Q: What does r²SCAN give for PtNiCa<sub>2</sub>O<sub>6</sub>(001) [C2/m, monoclinic] (terminated by half a layer of Ni, with O beneath, from the bulk band edges)?
A: The ionization energy is 5.0 eV.

Q: What does HSE give for CdMgSi<sub>2</sub>As<sub>4</sub>(101) [I-4, tetragonal] (terminated by half a layer of As, with Mg beneath, from the bulk band edges)?
A: The ionization energy is 5.0 eV.